With HSE06, we obtain for the (111) facet of In₂Pd (space group Fm-3m) (film 11.0 angstroms in thickness) (remark: doubtful: it includes the strain energy of another functional's geometry) a surface energy γ of 0.83 J/m2. With r²SCAN+SOC, we obtain for the (11-20) facet of ordered Ga₀.₇₅Al₀.₂₅P₀.₂₅Sb₀.₇₅ (space group P3m1) (film 10.5 angstroms in thickness) (remark: doubtful: it includes the strain energy of another functional's geometry) a surface energy γ of 0.47 J/m2. Calculations on the (110) surface of Y3CoTe (space group P21/m) (10.4 Å film) with PET-OMat-S (machine-learned potential) yield a surface energy γ of 0.97 J/m2. Calculations on the (100) facet of NiLaGe₃ (space group I4mm) (film 6.6 angstroms in thickness) with HISS (remark: doubtful: it includes the strain energy of another functional's geometry) yield a surface energy γ of 0.94 J/m2. With PET-OMat-S (machine-learned potential), we obtain for the (101) facet of Al₃CuRh₂ (space group P4/mmm) (film 11.2 angstroms in thickness) a surface energy γ of 1.98 J/m2. Calculations on the (11-20) facet of NbTaTi₂C₃ (space group R3m) (film 4.6 angstroms in thickness) with PBEsol yield a surface energy γ of 3.52 J/m2. With r²SCAN, we obtain for the (010) facet of SnNiSb (space group Pmn2₁) (film 10.9 angstroms in thickness) a surface energy γ of 1.27 J/m2. Calculations on the (101) surface of WNi3Zn2 (space group P4/mmm) (10.3 Å film) with r²SCAN+SOC (remark: doubtful: it includes the strain energy of another functional's geometry) yield a surface energy γ of 2.41 J/m2. Calculations on the (10-10) surface of Nb6C5N (space group P-31m) (13.8 Å film) with PET-OMat-S (machine-learned potential) yield a surface energy γ of 3.04 J/m2. Calculations on the (10-11) surface of Ta2W2Mo (space group R-3m) (11.3 Å film) with LDA (remark: doubtful: it includes the strain energy of another functional's geometry) yield a surface energy γ of 3.87 J/m2. With BEEF-vdW, we obtain for the (11-20) facet of InBSb₂ (space group P3m1) (film 8.1 angstroms in thickness) a surface energy γ of 0.10 J/m2. With rMS-RPBEl, we obtain for the (110) surface of MgPdAuZn (space group F-43m) (8.8 Å film) (remark: doubtful: it includes the strain energy of another functional's geometry) a surface energy γ of 0.99 J/m2. Calculations on the (100) surface of Mg3La2Pd2 (space group C2/m) (4.8 Å film) with HSE06 (remark: doubtful: it includes the strain energy of another functional's geometry) yield a surface energy γ of 0.96 J/m2. Calculations on the (110) facet of Ag₄Au (space group I4/m) (film 4.5 angstroms in thickness) with PBEsol yield a surface energy γ of 1.20 J/m2. With EAM (force field), we obtain for the (11-20) facet of NiPd₂Co₄ (space group R3m) (film 6.4 angstroms in thickness) a surface energy γ of 1.93 J/m2. With TM, we obtain for the (110) facet of MgS₂ (space group Pa-3) (film 8.6 angstroms in thickness) (remark: doubtful: it includes the strain energy of another functional's geometry) a surface energy γ of 0.94 J/m2.